First-principles data

Q: What does r²SCAN give for an O atom (neighbours Ga at 1.86 Å (which has 4 O), Zn at 1.99 Å (4 O), Zn at 2.03 Å (4 O), In at 2.34 Å (6 O); 2.31 Å from the defect) at interstitial H (charge 0; as H on metal; nearest metals Zn at 1.7 Å, In at 1.9 Å, Ga at 2.8 Å, Zn at 2.8 Å and In at 2.9 Å) in InGaZnO$_{4}$ in the amorphous phase (remark: a learned potential made the glass; the structure isn't a minimum in HSE06; this form is never the stable one in HSE06)?
A: The s contribution to the local spin moment in the PAW sphere is 0.004 electrons and the p-projected spin density integrated over the atomic PAW sphere is 0.122 electrons.